Q: What does DFT (PBEsol) give for an interstitial C atom at the Σ11 (113)[1-10] symmetric tilt boundary of fluorite-structured NiSi2 (one solute per 0.72 nm² of boundary area) (remark: not checked against measurements)?
A: The lowest segregation energy relative to an interstitial site in bulk NiSi2 (negative = favored) is -2.04 eV.